Simulation summary

Ga12Ru3Fe in Amm2
functional: evGW0@r²SCAN
calculated band gap: 0.55 eV

PbK2Se2O8 in R-3m, (11-20) plane strained biaxially by -2.4%, remaining dimensions unchanged
functional: TPSSh
calculated band gap: 4.80 eV

Rb2KTlCl4 in P2/m
functional: N12
calculated band gap: 4.28 eV

CsKS2 in Imm2
functional: HSEsol
calculated band gap: 2.75 eV

MgBe3SeTe3 in R3m
functional: DD-RSH-CAM
calculated band gap: 2.75 eV

Zr2Ti4CuAgN2 in I4/mmm
functional: DFT-r2SCAN
calculated band gap: 0.00 eV

AlGa4N4As in I-4m2, at p = 5 GPa
functional: DFT-HSE06
calculated band gap: 0.00 eV

Re4S4Te3Se in R3m
functional: DFT-PBEsol
calculated band gap: 0.00 eV

Al3In4P6Sb in Cm
functional: DD-RSH-CAM
calculated band gap: 1.79 eV

CdCu2GeTe4 in I-42m, +0.8% uniaxial strain parallel to [001]
functional: evGW@r²SCAN
calculated band gap: 0.33 eV

IrTi2 in I4/mcm
functional: DFT-r2SCAN
calculated band gap: 0.00 eV

Si2Te3 in R-3m, cell parameters taken from Ge2Te3
functional: DFT-HSE06
calculated band gap: 0.00 eV
lab value: unstrained Si2Te3 (hexagonal, P-31c): band gap = 1.89 eV

Ti4SnPN2 in P-6m2
functional: HISS
calculated band gap: 0.00 eV

WY6O12 in R-3, +1.2% uniaxial strain parallel to [0001]
functional: DFT (LDA)
calculated band gap: 3.21 eV

Al3InAsSb3 in Cm, at p = 3 GPa
functional: DFT-r2SCAN
calculated band gap: 0.82 eV

YCaAgF6 in P3
functional: HISS
calculated band gap: 6.55 eV